## AgNa2PO4 in I-42m, #121
r²SCAN results
calculated band gap: 2.14 eV

## ReCoP in Pnma
r²SCAN+rVV10 results
formation energy: -0.32 eV per atom

## NaPd2H2 in P-3m1
GGA-PBEsol results
volume: 10.9 Å³ per atom

## Yb4Sb2O in I4/mmm
r²SCAN results
remark: metallic, and in good metals electrons carry most of the heat
Debye mean of the sound speeds: 2.27 km/s
highest sound speed in any direction: 3.70 km/s
lowest sound speed in any direction: 1.82 km/s
acoustic impedance of a polycrystal: 32.0 MRayl
least lattice thermal conductivity at 300 K by Cahill's model: 0.48 W/(m K)

## LaH(CN2) in P21/m, #11, species: H2O
r²SCAN results
energy given off on taking up H2O: 2.79 eV per molecule
mass that the first step takes up as H2O: 7.5 %

## PbEuCa2O in P4/mmm, #123
r²SCAN+rVV10 results
net magnetic moment: 0.00 μB per atom

## VFeF6 in R-3, #148
r²SCAN+U results
volume: 12.5 Å³ per atom

## layered perovskite Nb2Sr2O7 in Cmc21, #36
r²SCAN results
density: 5.15 g/cm³
energy above competing phases: -9 meV/atom
cohesive energy: 6.50 eV/atom
experiment: density 5.206 g/cm³ (from XRD lattice parameters)